Relaxed structures from a DFT study of interstitial H at the As core of the 30° Shockley partial in AlAs (F-43m)

They can include metastable forms and reference structures, such as a clean host or a free molecule. Learned potentials proposed many of the starting structures, and made any amorphous part.

The defect in the dipole's cell (Al288As288H, charge -3), relaxed in r2SCAN:
577
Lattice="21.4726 -19.6914 0.9582 20.3661 19.6914 -0.876 0 0 16.0645" pbc="T T T"
As 12.51 9.403 -0.4
Al 14.846 10.215 -0.269
Al 28.779 10.27 -0.29
As 17.208 6.127 -0.228
As 24.188 6.139 -0.178
Al 19.529 6.944 -0.184
Al 26.499 6.963 -0.225
As 19.515 9.405 -0.191
As 26.474 9.418 -0.22
Al 21.837 10.229 -0.176
As 14.877 12.683 -0.234
Al 17.211 13.501 -0.151
Al 24.171 13.518 -0.153
As 21.85 12.688 -0.133
As 17.274 15.961 -0.056
As 24.213 15.975 -0.072
Al 15.138 0.379 0.015
Al 19.609 16.799 -0.024
Al 26.908 -2.858 0.212
H 9.843 -0.536 0.203
Al 12.981 -2.884 0.277
As 31.694 -3.6 0.363
Al 10.732 -6.177 0.535
Al 31.673 -6.088 0.459
As 8.41 -6.982 0.63
As 10.706 -3.747 0.585
Al 6.171 -2.879 0.753
Al 34.049 -2.824 0.826
As 6.291 -0.416 0.891
Al 4.015 0.42 0.976
As 41.247 -0.429 1.09
Al 38.96 0.407 1.144
As 34.21 -0.379 1.232
As 4.238 2.883 1.202
Al 6.602 3.682 1.256
As 6.65 6.154 1.345
Al 34.541 3.751 1.489
As 34.584 6.198 1.534
Al 9.004 6.924 1.498
As 11.404 2.789 1.585
As 32.233 3.024 1.641
Al 11.346 10.257 1.584
Al 13.73 3.636 1.732
As 13.695 6.113 1.676
Al 29.954 7.025 1.67
As 29.941 9.467 1.698
Al 27.72 3.692 1.829
As 20.708 6.135 1.831
As 27.662 6.153 1.777
Al 16.023 6.935 1.767
Al 23.024 6.956 1.83
As 16.021 9.403 1.752
As 23.001 9.413 1.828
Al 18.349 10.222 1.815
Al 25.317 10.24 1.797
As 25.319 12.693 1.841
As 30.082 -0.427 1.916
As 18.458 2.858 1.861
As 25.418 2.865 1.887
Al 20.768 3.676 1.884
As 18.372 12.685 1.858
Al 20.699 13.512 1.884
As 16.338 -0.425 2.035
As 23.263 -0.418 2.031
Al 11.638 0.338 2
Al 18.62 0.401 2.01
Al 25.564 0.408 1.998
As 20.755 15.971 1.972
Al 23.084 16.813 1.959
As 18.746 -16.821 2.216
Al 21.063 -15.989 2.176
As 21.138 -13.527 2.249
Al 23.463 -12.704 2.25
Al 21.143 -6.149 2.248
As 21.09 -3.693 2.177
Al 16.434 -2.878 2.197
Al 23.4 -2.873 2.175
Al 16.528 -12.693 2.319
As 16.537 -10.243 2.349
As 23.49 -10.242 2.276
Al 18.848 -9.423 2.292
Al 25.818 -9.425 2.31
As 18.831 -6.969 2.275
As 25.813 -6.964 2.283
Al 28.142 -6.145 2.347
As 14.144 -3.715 2.288
As 28.1 -3.686 2.259
Al 30.423 -2.83 2.299
Al 32.213 0.672 2.305
As 30.495 -10.279 2.434
Al 14.189 -6.159 2.354
Al 11.897 -9.426 2.482
As 11.885 -6.986 2.525
As 32.841 -6.95 2.499
Al 9.589 -2.855 2.636
Al 7.266 -6.161 2.659
Al 35.186 -6.166 2.721
As 7.285 -3.721 2.737
As 35.241 -3.703 2.816
Al 37.597 -2.892 2.918
Al 7.512 0.407 2.904
As 2.854 -0.413 2.976
Al 0.562 0.414 3.032
As 9.684 -0.505 3.094
As 37.808 -0.437 3.131
Al 35.511 0.368 3.226
As 7.772 2.864 3.264
As 35.658 2.85 3.454
Al 10.167 3.58 3.531
As 10.169 6.081 3.534
Al 33.429 7.019 3.558
As 12.512 9.412 3.616
Al 31.141 3.835 3.681
As 31.101 6.268 3.675
Al 12.499 6.926 3.657
Al 14.846 10.225 3.749
Al 28.785 10.27 3.725
As 14.955 2.845 3.781
As 28.886 2.866 3.825
As 17.214 6.133 3.79
As 24.191 6.142 3.838
Al 19.535 6.949 3.833
Al 26.501 6.972 3.79
As 19.521 9.41 3.826
As 26.476 9.426 3.796
Al 21.842 10.234 3.84
As 14.873 12.695 3.784
As 21.944 2.86 3.906
Al 17.267 3.67 3.851
Al 24.249 3.683 3.888
As 21.857 12.693 3.883
Al 17.209 13.507 3.868
Al 24.178 13.526 3.864
As 24.225 15.983 3.947
As 12.94 -0.454 3.988
As 19.789 -0.418 4.037
As 26.695 -0.417 4.038
Al 15.193 0.39 4.04
Al 22.084 0.403 4.022
Al 28.995 0.388 3.961
As 17.267 15.968 3.968
Al 19.605 16.803 3.993
As 22.213 -16.812 4.172
Al 17.595 -16 4.24
Al 24.55 -15.987 4.173
As 17.608 -3.696 4.211
As 24.582 -3.693 4.204
Al 19.908 -2.873 4.171
Al 26.901 -2.866 4.236
As 17.669 -13.537 4.31
As 24.623 -13.521 4.254
Al 19.984 -12.71 4.267
Al 26.961 -12.706 4.304
As 20.006 -10.249 4.294
As 26.993 -10.235 4.327
Al 22.325 -9.427 4.283
As 22.313 -6.968 4.262
Al 24.634 -6.151 4.28
Al 17.66 -6.148 4.282
Al 12.99 -2.891 4.304
Al 15.375 -9.421 4.365
Al 29.331 -9.42 4.417
As 15.356 -6.975 4.354
As 29.345 -6.941 4.378
As 31.707 -3.589 4.375
As 13.062 -10.23 4.472
Al 31.677 -6.081 4.474
As 8.418 -6.979 4.647
Al 10.738 -6.166 4.564
As 10.713 -3.736 4.616
Al 6.18 -2.854 4.771
Al 34.084 -2.855 4.83
As 6.303 -0.392 4.903
Al 32.278 0.671 4.893
Al 4.026 0.424 4.999
As 41.226 -0.423 5.106
Al 38.927 0.406 5.174
As 4.232 2.888 5.217
As 34.411 -0.446 5.268
Al 6.59 3.695 5.261
As 6.645 6.165 5.359
Al 34.563 3.755 5.483
As 34.593 6.201 5.539
Al 8.993 6.952 5.502
As 11.391 2.795 5.585
Al 11.347 10.26 5.601
As 32.274 3.001 5.659
Al 13.717 3.634 5.745
As 13.692 6.113 5.69
Al 29.949 7.034 5.702
As 29.94 9.474 5.722
Al 27.712 3.696 5.818
As 20.709 6.136 5.849
As 27.659 6.156 5.79
Al 16.02 6.933 5.782
Al 23.025 6.957 5.847
As 16.02 9.402 5.767
As 23.003 9.416 5.845
Al 18.348 10.22 5.83
Al 25.32 10.245 5.815
Al 11.627 0.32 5.886
As 18.458 2.858 5.882
As 25.412 2.865 5.9
Al 20.769 3.676 5.905
As 18.373 12.682 5.871
As 25.326 12.701 5.859
Al 20.699 13.511 5.898
As 23.239 -0.422 6.05
As 30.274 -0.362 5.96
Al 18.623 0.4 6.037
Al 25.531 0.407 6.024
As 20.754 15.97 5.984
Al 23.081 16.814 5.971
As 16.342 -0.425 6.076
As 18.739 -16.822 6.233
Al 21.06 -15.99 6.191
As 21.084 -3.694 6.191
Al 16.44 -2.88 6.217
Al 23.394 -2.875 6.191
As 21.138 -13.528 6.266
Al 16.533 -12.688 6.331
Al 23.465 -12.704 6.266
As 23.494 -10.24 6.293
Al 18.848 -9.421 6.306
Al 25.823 -9.422 6.328
As 18.829 -6.968 6.289
As 25.822 -6.957 6.301
Al 21.14 -6.149 6.263
As 14.155 -3.72 6.311
As 28.125 -3.665 6.274
Al 30.453 -2.794 6.313
As 30.49 -10.26 6.446
As 16.537 -10.238 6.361
Al 14.195 -6.161 6.373
Al 28.153 -6.132 6.366
Al 11.899 -9.431 6.501
As 11.893 -6.994 6.544
As 32.839 -6.947 6.517
Al 35.183 -6.164 6.748
Al 7.275 -6.148 6.673
Al 9.62 -2.861 6.688
As 7.3 -3.702 6.752
As 35.229 -3.701 6.857
Al 37.582 -2.884 6.943
Al 7.453 0.435 6.946
As 2.845 -0.412 6.984
Al 0.561 0.416 7.038
As 9.678 -0.442 7.107
As 37.761 -0.424 7.178
Al 35.464 0.433 7.308
As 7.752 2.885 7.274
As 35.657 2.893 7.481
Al 10.142 3.634 7.516
As 10.155 6.116 7.531
Al 33.43 6.997 7.57
As 12.512 9.407 7.633
Al 31.117 3.766 7.672
As 31.11 6.214 7.68
Al 12.496 6.92 7.674
Al 28.779 10.275 7.742
As 14.94 2.834 7.79
As 28.85 2.887 7.831
As 17.204 6.125 7.807
Al 26.5 6.965 7.807
As 19.514 9.405 7.842
As 26.475 9.421 7.813
Al 14.845 10.216 7.766
As 14.877 12.684 7.799
Al 29.026 0.438 7.912
As 21.947 2.859 7.925
Al 17.254 3.662 7.869
Al 24.253 3.683 7.906
As 24.189 6.14 7.855
Al 19.527 6.944 7.85
Al 21.837 10.23 7.856
As 21.851 12.689 7.898
Al 17.21 13.501 7.881
Al 24.172 13.522 7.879
As 12.891 -0.459 7.971
As 26.727 -0.409 8.026
Al 22.082 0.402 8.047
As 17.273 15.962 7.975
As 24.212 15.978 7.961
Al 19.607 16.799 8.005
As 19.791 -0.421 8.061
Al 15.145 0.383 8.068
As 22.212 -16.811 8.187
Al 24.548 -15.984 8.191
As 17.611 -3.701 8.229
As 24.586 -3.688 8.217
Al 19.908 -2.875 8.189
Al 26.908 -2.86 8.245
Al 17.602 -15.99 8.26
As 17.669 -13.528 8.327
As 24.624 -13.52 8.272
Al 19.985 -12.705 8.283
Al 26.963 -12.709 8.326
As 20.006 -10.245 8.31
As 26.993 -10.239 8.347
Al 22.326 -9.425 8.299
As 22.314 -6.965 8.277
Al 17.66 -6.152 8.298
Al 24.636 -6.147 8.295
Al 12.988 -2.881 8.321
Al 15.373 -9.428 8.381
Al 29.331 -9.428 8.442
As 15.357 -6.982 8.372
As 29.343 -6.948 8.399
As 31.694 -3.598 8.396
As 13.064 -10.252 8.483
Al 31.673 -6.085 8.493
Al 10.737 -6.179 8.575
As 10.723 -3.754 8.649
As 8.413 -6.977 8.663
Al 6.168 -2.864 8.785
Al 34.049 -2.823 8.859
As 6.262 -0.405 8.924
Al 3.996 0.425 9.015
As 41.244 -0.428 9.114
Al 38.959 0.407 9.173
As 4.226 2.886 9.236
As 34.211 -0.378 9.264
Al 10.924 0.254 9.262
Al 6.59 3.682 9.294
As 6.647 6.153 9.383
As 11.302 2.741 9.521
Al 34.542 3.751 9.52
Al 9.001 6.922 9.538
As 34.584 6.198 9.565
Al 11.345 10.254 9.619
As 32.233 3.024 9.672
As 13.665 6.055 9.704
Al 29.953 7.02 9.7
As 29.941 9.461 9.726
Al 13.664 3.552 9.752
As 27.662 6.149 9.808
Al 15.994 6.904 9.8
As 16.007 9.38 9.784
Al 18.336 10.209 9.847
Al 25.313 10.235 9.829
As 30.083 -0.427 9.949
As 18.451 2.852 9.895
As 25.418 2.862 9.92
Al 20.761 3.671 9.918
Al 27.72 3.69 9.86
As 20.703 6.131 9.864
Al 23.019 6.952 9.863
As 22.996 9.409 9.86
As 18.364 12.674 9.89
As 25.314 12.687 9.873
Al 20.69 13.504 9.914
Al 18.604 0.394 10.049
Al 25.561 0.406 10.03
As 20.743 15.965 10.003
Al 23.07 16.808 9.987
As 16.326 -0.429 10.088
As 23.261 -0.42 10.063
As 18.746 -16.82 10.248
Al 21.064 -15.988 10.208
As 21.086 -3.693 10.209
Al 16.43 -2.881 10.228
Al 23.397 -2.874 10.207
As 21.139 -13.527 10.282
Al 23.464 -12.705 10.283
As 23.49 -10.242 10.309
Al 18.846 -9.421 10.323
Al 25.819 -9.427 10.346
As 18.828 -6.967 10.307
As 25.813 -6.965 10.318
Al 21.14 -6.148 10.28
As 14.147 -3.718 10.332
As 28.1 -3.687 10.293
Al 30.423 -2.83 10.332
Al 32.213 0.671 10.337
Al 16.527 -12.691 10.35
As 16.535 -10.24 10.379
Al 14.193 -6.156 10.386
Al 28.142 -6.147 10.385
As 30.493 -10.281 10.472
Al 11.902 -9.447 10.508
As 11.899 -7.016 10.545
As 32.841 -6.952 10.533
Al 7.261 -6.165 10.69
Al 9.581 -2.848 10.681
Al 35.185 -6.167 10.754
As 7.279 -3.727 10.766
As 35.24 -3.704 10.849
Al 7.486 0.349 10.947
Al 37.596 -2.893 10.95
As 2.825 -0.417 11.004
Al 0.543 0.415 11.063
As 9.698 -0.495 11.191
As 37.809 -0.437 11.162
Al 35.512 0.368 11.259
As 7.743 2.822 11.298
As 35.658 2.851 11.487
Al 10.141 3.509 11.532
As 10.165 6.029 11.561
Al 33.429 7.014 11.592
As 12.507 9.392 11.646
Al 31.14 3.834 11.713
As 31.1 6.265 11.707
Al 12.488 6.9 11.684
As 14.92 2.793 11.802
As 17.197 6.111 11.82
Al 26.498 6.964 11.821
As 26.47 9.416 11.826
Al 14.839 10.213 11.779
Al 28.78 10.254 11.753
As 14.869 12.685 11.815
As 12.85 -0.495 11.94
As 21.941 2.856 11.937
As 28.886 2.865 11.857
Al 17.229 3.644 11.875
Al 24.246 3.678 11.919
As 24.187 6.136 11.869
Al 19.52 6.934 11.863
As 19.51 9.397 11.857
Al 21.832 10.223 11.871
As 21.844 12.682 11.913
Al 17.204 13.501 11.9
Al 24.165 13.512 11.892
Al 28.995 0.387 11.993
As 17.263 15.963 12
As 24.2 15.968 11.976
Al 19.6 16.8 12.026
As 19.786 -0.42 12.071
As 26.695 -0.418 12.07
Al 15.091 0.315 12.088
Al 22.08 0.4 12.055
As 22.209 -16.812 12.207
Al 24.547 -15.986 12.21
As 17.605 -3.696 12.246
As 24.58 -3.694 12.236
Al 19.904 -2.874 12.205
Al 17.594 -15.999 12.272
As 17.667 -13.535 12.342
As 24.622 -13.521 12.29
Al 19.982 -12.709 12.299
Al 26.963 -12.712 12.344
As 20.004 -10.248 12.327
Al 22.323 -9.427 12.316
As 22.311 -6.968 12.294
Al 24.632 -6.151 12.313
Al 17.658 -6.147 12.316
Al 26.899 -2.866 12.269
As 26.994 -10.241 12.364
Al 15.373 -9.421 12.398
As 15.354 -6.976 12.389
As 29.346 -6.949 12.415
As 31.706 -3.591 12.408
Al 13.013 -2.855 12.365
As 13.063 -10.237 12.506
Al 29.333 -9.431 12.459
Al 31.677 -6.084 12.507
Al 10.741 -6.217 12.574
As 10.747 -3.806 12.599
As 8.411 -7 12.673
Al 6.153 -2.881 12.793
Al 34.084 -2.856 12.862
As 6.235 -0.418 12.926
Al 32.279 0.67 12.926
Al 3.98 0.423 13.027
As 41.22 -0.426 13.143
Al 38.923 0.405 13.209
As 34.412 -0.447 13.301
As 4.229 2.882 13.255
Al 6.597 3.673 13.298
As 6.649 6.145 13.398
Al 34.563 3.756 13.517
Al 9.007 6.905 13.541
As 11.396 2.757 13.612
As 34.591 6.202 13.576
Al 11.344 10.248 13.631
As 32.274 3.001 13.692
As 13.688 6.1 13.72
Al 29.948 7.03 13.734
Al 13.716 3.62 13.767
Al 27.711 3.694 13.85
As 27.657 6.153 13.822
Al 16.015 6.925 13.812
As 16.016 9.394 13.798
As 29.938 9.468 13.754
Al 25.309 10.225 13.846
Al 11.737 0.295 13.922
As 18.448 2.852 13.905
As 25.411 2.864 13.932
Al 20.76 3.67 13.932
As 20.702 6.129 13.878
Al 23.018 6.948 13.877
As 22.993 9.404 13.875
Al 18.344 10.215 13.862
As 18.369 12.678 13.904
As 25.303 12.675 13.888
Al 20.695 13.506 13.93
As 30.274 -0.362 13.992
As 20.749 15.966 14.017
Al 23.075 16.808 14.004
As 16.339 -0.431 14.103
As 23.24 -0.422 14.081
Al 18.616 0.397 14.071
Al 25.531 0.406 14.056
Al 21.058 -15.99 14.225
As 21.083 -3.694 14.224
Al 23.392 -2.875 14.223
As 18.737 -16.822 14.265
As 21.136 -13.528 14.299
Al 23.463 -12.704 14.3
As 23.492 -10.24 14.325
Al 18.846 -9.421 14.339
As 18.827 -6.968 14.322
As 25.821 -6.957 14.333
Al 21.139 -6.149 14.296
As 28.125 -3.666 14.306
Al 16.436 -2.881 14.256
Al 30.452 -2.794 14.344
Al 16.532 -12.688 14.364
As 16.535 -10.238 14.395
Al 25.821 -9.422 14.361
Al 14.193 -6.172 14.413
Al 28.152 -6.133 14.398
As 14.158 -3.738 14.358
As 30.495 -10.294 14.483
Al 11.898 -9.439 14.535
As 32.838 -6.956 14.548
As 11.89 -7.006 14.575
Al 9.582 -3.035 14.616
Al 7.25 -6.196 14.699
Al 35.18 -6.169 14.779
As 7.251 -3.761 14.773
As 9.6 -0.593 14.76
As 35.227 -3.704 14.889
Al 7.397 0.415 14.933
Al 37.581 -2.886 14.976
As 2.835 -0.418 15.025
Al 0.554 0.415 15.077
As 37.761 -0.426 15.213
Al 35.464 0.432 15.342
As 7.776 2.847 15.314
As 35.656 2.892 15.514
Al 10.183 3.557 15.572
As 10.17 6.059 15.584
Al 33.428 7.001 15.607
Al 31.117 3.767 15.705
As 31.109 6.215 15.714
Al 12.5 6.916 15.704
As 14.943 2.838 15.823
Al 29.026 0.438 15.944
As 28.85 2.888 15.864
Al 17.258 3.662 15.895
Al 24.253 3.682 15.937
As 21.946 2.859 15.953
As 12.859 -0.441 16.075
As 19.797 -0.421 16.09
As 26.727 -0.408 16.057
Al 22.086 0.402 16.078
As 22.211 -16.812 16.22
Al 24.548 -15.987 16.225
As 24.586 -3.687 16.248
Al 19.91 -2.876 16.223
Al 17.601 -15.991 16.293
As 24.623 -13.522 16.305
Al 19.984 -12.706 16.316
As 20.006 -10.245 16.342
Al 22.325 -9.424 16.331
As 22.314 -6.965 16.309
Al 17.66 -6.154 16.333
Al 24.635 -6.146 16.326
As 17.613 -3.703 16.266
As 17.668 -13.529 16.359
Al 26.963 -12.712 16.355
As 26.993 -10.241 16.377
Al 15.373 -9.432 16.417
As 15.358 -6.987 16.411
As 29.343 -6.953 16.428
As 13.06 -10.246 16.525
Al 29.333 -9.435 16.468
